Simulation summary

crystal  space group  case  functional  remark  result
NaH (sodium hydride)  Fm3̄m  (100) surface, against: Si  band alignment (HSE06, as a correction to r²SCAN+rVV10)  -  ΔEc relative to Si (HSE06, lowest-energy surface) 4.26 eV; HSE06 hole barrier Φh from Si at the lowest-energy surface -0.49 eV; lowest barrier to carrier injection from silicon with the HSE06 hybrid functional -0.49 eV
Li₂TiSnO₁₀As₂  P2₁/m  (001) surface, against: Si  band alignment (HSE06, as a correction to r²SCAN+rVV10)  from the mean of two faces 0.6 eV apart; about 1.2 eV less on a face of like energy  ΔEc relative to Si (HSE06, lowest-energy surface) 1.24 eV; lowest barrier to carrier injection from silicon with the HSE06 hybrid functional 1.24 eV